First-principles data

compound	symmetry	system	method	spin polarization near the Fermi level [%]	maximum site-projected spin moment [μB]
Cr1 Cu3 La2 P4	P-4m2	using the La<sub>2</sub>CrIr<sub>3</sub>P<sub>4</sub> cell parameters	rMGGAC	-5.86	3.860